Calculated properties

WC gives PdGe2 (#140) a formation energy of -0.21 eV atom⁻¹.
PBE+D3(BJ) gives Cd2AsI (P3m1) (remark: without LO-TO splitting) an ω_max(Γ) of 207 cm⁻¹.
DFT-r2SCAN predicts that Mg2Zn3O5 (#44) has an a of 3.228 angstrom, a b lattice parameter of 16.09 angstrom, a lattice parameter c of 4.558 angstrom, a volumetric mass density of 4.556 g cm⁻³, an average nearest-neighbor distance of 1.968 angstrom and a minimum first-shell distance around Mg of 1.961 angstrom.
DFT-PBE gives TiCrAlC (#156) (pressure: 4 GPa) a density of electronic states g(E) within roughly 0.4 eV on either side of the Fermi level of 0.607 states/eV per atom.
DFT (LDA) predicts that Si2CO6 (C2) (-0.5% biaxial strain in the (001) plane) has a hole effective mass (harmonic mean over directions) of 2.774 mₑ, a strain energy per atom of 0.391 meV/atom and an average in-plane stress (tensile positive) of -0.815 GPa.
DFT (LDA) predicts that Cd3HgZn2Se6 (P3m1) has a computed band gap of 0.00 eV.
DFT-PBEsol gives TiTa2NbC4 (#160) (+2% isotropic strain within the (0001) plane) an a of 3.184 angstrom, a lattice parameter c of 30.11 angstrom, a volumetric mass density of 10.38 g cm⁻³, an average nearest-neighbor distance of 2.218 angstrom, a minimum first-shell distance around Nb of 2.227 angstrom and a maximum first-shell bond length around niobium of 2.247 angstrom.
MACE-MPA-0 (machine-learned potential) gives Li2TaNbO6 (R3) (at 4 GPa) a volume of 10.6 A^3/atom.
r²SCAN+D3(BJ) predicts that AuGaNI (#160) has a formation energy of 0.15 eV atom⁻¹.
DFT-PBEsol gives YScO3 (#194) a computed band gap of 3.13 eV. Experiment gives YScO3 (amorphous) a band gap of 6.0 eV (film).
PBE+U predicts that RbMn2F7 (#65) has a magnetization M of 0.00 μ_B/atom.
DFT-PBE predicts that SnPbGeSi3N8 (#6) (-1% isotropic strain within the (001) plane) has a maximum first-shell bond length around lead of 2.233 angstrom and an out-of-plane strain ε⊥ for the (001) orientation of 0.693 %.
PET-MAD-S 1.6+D3(BJ) (machine-learned potential) predicts that W2MoS6 (#156) (+3% isotropic strain within the (0001) plane) has a lowest zone-center optical phonon frequency (negative if imaginary) of 22.53 cm⁻¹.
rVV10 predicts that OsIrS4 (P2/m) (at 0.5 GPa) has a density of electronic states g(E) within roughly 0.2 eV on either side of the Fermi level of 0.898 states/eV per atom.
PET-OMAD-S (machine-learned potential) gives Y5Ni2Bi (#140) a volume of 24.2 A^3/atom.
DFT-PBEsol predicts that Al4PAs3 (P-4m2) (remark: without LO-TO splitting) has an ω_max(Γ) of 426 cm⁻¹.